Computed values

PBE predicts that Ca₂TiRuO₆ in No. 123 (lattice parameters set to Sr₂TiRuO₆ values) has a density of states within about 0.2 eV of the Fermi level of 0.359 states/eV per atom and a spin polarisation near the Fermi level of 24.79 %.
WC gives PdCoOSe in No. 160 (uniaxial strain ε = -1.5% along [0001]) a density of states within about 0.2 eV of the Fermi level of 0.587 states/eV per atom and a mean Fermi velocity of 2.217 10⁵ m/s.
LDA gives TiHfCSi in R3m a density of states within about 0.2 eV of the Fermi level of 0.393 states/eV per atom and a mean Fermi velocity of 4.785 10⁵ m/s.
PBEsol gives Ta₅NbC₃ in No. 8 (-2% (100) biaxial strain) a density of states within about 0.2 eV of the Fermi level of 0.262 states/eV per atom, an energy relative to the unstrained cell of 18.38 meV/atom and a mean in-plane stress, positive in tension of -11.10 GPa.
PW91 gives CsCuI₃ in No. 194 a density of states within about 0.2 eV of the Fermi level of 0.742 states/eV per atom.
PBE predicts that Fe₃Co in No. 221 has a density of states within about 0.2 eV of the Fermi level of 1.293 states/eV per atom, a spin polarisation near the Fermi level of -66.19 % and a largest spin moment on one atom of 2.585 μB.
PBE gives ZrNbO₄ in No. 123 (+2.25% [110]/[001] shear strain) a density of states within about 0.2 eV of the Fermi level of 0.722 states/eV per atom.
PBEsol predicts that Mg₅In in No. 155 (lattice parameters set to Mg₅Au values) (remark: doubtful) has a density of states within about 0.2 eV of the Fermi level of 0.397 states/eV per atom.
r²SCAN predicts that hcp titanium (-2.4% (101̄0) biaxial strain) has a density of states within about 0.2 eV of the Fermi level of 0.929 states/eV per atom and a mean Fermi velocity of 3.019 10⁵ m/s.
LDA predicts that CoPtCu₆ in No. 187 has a density of states within about 0.2 eV of the Fermi level of 0.840 states/eV per atom, a spin polarisation near the Fermi level of -63.66 % and a largest spin moment on one atom of 1.447 μB.
revPBE predicts that FePt₂Ni in No. 123 (+0.75% [100]/[001] shear strain) has a density of states within about 0.2 eV of the Fermi level of 0.785 states/eV per atom, a mean Fermi velocity of 3.684 10⁵ m/s, a spin polarisation near the Fermi level of -54.73 % and a largest spin moment on one atom of 3.259 μB.
r²SCAN gives CoPtB in No. 46 a density of states within about 0.2 eV of the Fermi level of 0.832 states/eV per atom.
PBEsol predicts that Ti₃VSi₂Ge₂ in No. 47 (remark: doubtful: the average over energy may be far from the value at the Fermi level itself, and can even change the other way) has a density of states within about 0.2 eV of the Fermi level of 0.675 states/eV per atom.
In the lab, Fe0.5Ni0.5 (alloy, Fm-3m) at ambient pressure shows an ordered moment of 2.54 μB (single crystal, for Fe, 300 K, disordered, neutron scattering). PBE gives L10 NiFe in No. 123 (at 9 GPa) a density of states within about 0.2 eV of the Fermi level of 0.631 states/eV per atom, a mean Fermi velocity of 4.657 10⁵ m/s, a spin polarisation near the Fermi level of -31.18 % and a largest spin moment on one atom of 2.546 μB.
PBEsol predicts that In₂GaSb₃ in No. 156 (+3% (0001) biaxial strain) (remark: doubtful) has a density of states within about 0.2 eV of the Fermi level of 0.051 states/eV per atom and an energy relative to the unstrained cell of 15.50 meV/atom.
PBEsol gives Nb₃InN₄ in No. 221 a density of states within about 0.2 eV of the Fermi level of 0.550 states/eV per atom.
PBE predicts that Pd2Au in Immm (+4.5% shear strain between [100] and [010]) has a density of states within about 0.2 eV of the Fermi level of 1.372 states/eV per atom, an energy relative to the unstrained cell of 7.075 meV/atom and a shear stress of 3.110 GPa.
r²SCAN predicts that PtPdNi₂Si₄ in No. 6 (uniaxial strain ε = +0.75% along [010]) has a density of states within about 0.2 eV of the Fermi level of 0.221 states/eV per atom.
LDA gives AlBAs₂ in No. 12 (lattice parameters set to AlBSb₂ values) a density of states within about 0.2 eV of the Fermi level of 0.414 states/eV per atom.
r²SCAN+rVV10 predicts that NbPBr in No. 187 (remark: doubtful) has a density of states within about 0.2 eV of the Fermi level of 0.391 states/eV per atom.
PBEsol gives Mn₂CoPdGe₂ in No. 187 (lattice parameters set to Mn₂CoNiGe₂ values) a density of states within about 0.2 eV of the Fermi level of 0.759 states/eV per atom, a spin polarisation near the Fermi level of -18.36 % and a largest spin moment on one atom of 2.412 μB.
PBEsol predicts that C54 titanium digermanide has a density of states within about 0.2 eV of the Fermi level of 0.356 states/eV per atom.
PBE predicts that PtAgIr3 in R3m has a density of states within about 0.2 eV of the Fermi level of 1.213 states/eV per atom.
PBE predicts that B20 nickel monosilicide has a density of states within about 0.2 eV of the Fermi level of 0.342 states/eV per atom and an energy relative to the Pnma structure of 95.89 meV/atom.
PBEsol predicts that TiCu in No. 187 ((0001) in-plane biaxial strain of -2.4%, no out-of-plane cell relaxation) has a density of states within about 0.2 eV of the Fermi level of 0.952 states/eV per atom, a mean Fermi velocity of 3.219 10⁵ m/s and a mean in-plane stress, positive in tension of -7.418 GPa.
PW91 predicts that layered perovskite distrontium ruthenate has a density of states within about 0.2 eV of the Fermi level of 0.507 states/eV per atom, a spin polarisation near the Fermi level of 9.52 % and a largest spin moment on one atom of 0.193 μB.
PBE gives Hg2TeS in P4/mmm (on the lattice of Pb2TeS) a density of states within about 0.2 eV of the Fermi level of 0.714 states/eV per atom and a mean Fermi velocity of 4.547 10⁵ m/s.
r²SCAN gives In₄NP₂Sb in No. 115 (remark: doubtful) a density of states within about 0.2 eV of the Fermi level of 0.030 states/eV per atom.
PBE predicts that fluorite-type LuH2 in Fm-3m (+0.5% biaxial strain in the (111) plane) has a density of states within about 0.2 eV of the Fermi level of 0.193 states/eV per atom, a mean Fermi velocity of 7.194 10⁵ m/s, an energy relative to the unstrained cell of 0.384 meV/atom and a mean in-plane stress, positive in tension of 1.101 GPa.
LDA gives AuCuSn₈ in No. 21 (remark: doubtful) a density of states within about 0.2 eV of the Fermi level of 0.460 states/eV per atom.
PBE predicts that Sn₂NF₄Br in No. 47 has a density of states within about 0.2 eV of the Fermi level of 0.758 states/eV per atom.
PBE+SOC gives TlAuSe in No. 123 (at 15 GPa) a density of states within about 0.2 eV of the Fermi level of 0.373 states/eV per atom.